First-principles data

elementary step CHNC* + * → CH* + CN* on Ru(0001) / rev-vdW-DF2 (remark: this method missed its lab check) / activation barrier from the adsorbed reactant 0.49 eV
H-transfer step from adsorbed CH3CH2C(O)CHCHCHCH to the Mo(110) surface, CH3CH2C(O)CHCHCHCH* → CH3CH2C(O)CHCHCCH* + H* / r²SCAN+rVV10//rev-vdW-DF2 (remark: the same calculation in rev-vdW-DF2 missed its lab check) / activation barrier from the adsorbed reactant 0.38 eV